Simulation summary

| Formula | System | Method | Remark | Inward force on the departing fragment at 10.3 fs [eV/Å] | Inward force on the departing fragment at 19.3 fs [eV/Å] | Inward force on the departing fragment at 31.3 fs [eV/Å] | Inward force on the departing fragment at 43.3 fs [eV/Å] | Inward force on the departing fragment at 58.3 fs [eV/Å] | Inward force on the departing fragment at 76.3 fs [eV/Å] |
|---|---|---|---|---|---|---|---|---|---|
| reconstructed a-InGaZnO₄ surface with OH, further modified with 0.9 HF per nm² | recoil ejection of GaF from the surface, outward normal recoil of the entire GaF group, E = 13.96 eV (4 Ga-O bonds to the substrate, Ga depth 1.70 Å from the topmost atom), 1.16 nm² lateral cell, 0 K, 1 trajectory, ejected fragment = kicked atoms + ligands carried along − any that split off | r²SCAN molecular dynamics | a learned potential made the glass | 3.50 | 4.26 | 5.02 | 5.16 | 1.48 | 2.75 |